Computed values

| Crystal | Symmetry | Method | Remark | ΔH$_f$ [eV per atom] | observed |
|---|---|---|---|---|---|
| Ta$_7$Pt | I4/mmm, no. 139 | r2SCAN+SOC | - | -0.21 | - |
| Ag2FeSiS4 | Fmm2 | HSE06 | - | -0.58 | - |
| AlCoCuNi | Pmmm, no. 47 | r2SCAN | - | -0.22 | - |
| HgZnSe$_2$ | Pna2$_1$, no. 33 | r2SCAN+D4 | doubtful: it includes the strain energy of another functional's geometry | -0.53 | - |
| Nb$_5$WSn$_2$ | P$\bar{4}$m2, no. 115 | TM | doubtful: it includes the strain energy of another functional's geometry | -0.24 | - |
| HfZrSnC | P63mc | TPSS | - | -0.92 | - |
| Mn$_4$Rh$_4$Bi$_3$Sb | P$\bar{4}$3m, no. 215 | PBEsol | - | 0.02 | - |
| LiCaCl$_3$ | R3c, no. 161 | r2SCAN+D3(BJ)-ATM | doubtful: it includes the strain energy of another functional's geometry | -2.52 | - |
| MgHgZn2S4 | P3m1 | PET-OMat-S (machine-learned potential) | - | -0.77 | - |
| TaTi$_2$N$_3$ | R32, no. 155 | optB88-vdW | - | -1.52 | - |
| TlSe-type KInS2 | I4/mcm | HSE06 | doubtful: it includes the strain energy of another functional's geometry | -1.02 | - |
| TlCu2Bi | Pmmn | PBEsol | - | 0.15 | - |
| Ca$_3$SiO | Imma, no. 74 | r2SCAN | - | -1.64 | - |
| InTe | R$\bar{3}$m, no. 166 | rev-vdW-DF2 | - | -0.32 | InTe (I4/mcm): formation enthalpy -17.2 kcal/mol (298 K) |
| Zn2SnTe2Se2 | P2 | HSE06 | - | -0.51 | - |
| In$_4$Ga$_2$N$_5$As | P3m1, no. 156 | PBEsol | - | 0.01 | - |
| CaScSb | P4/nmm, no. 129 | rev-vdW-DF2 | doubtful: it includes the strain energy of another functional's geometry | -0.83 | - |
| Ta4CN3 | P2/m | r2SCAN | - | -1.11 | - |
| BaSrIn$_2$ | P4/mmm, no. 123 | PET-MAD-S 1.6 (machine-learned potential) | - | -0.57 | - |
| H$_2$As$_2$ZrO$_6$ | P$\bar{3}$m1, no. 164 | LDA | - | -1.74 | - |
| BaPdNiAl | R3m, no. 160 | MACE-MPA-0 (machine-learned potential) | - | -0.50 | - |
| GaAl$_2$N$_2$P | I$\bar{4}$m2, no. 119 | PBEsol | - | -0.65 | - |
| NbMo2C2 | R-3m | HSE06 | - | -0.31 | - |
| CN5Ta5W | P3m1, #156 | BEEF-vdW | - | -0.78 | - |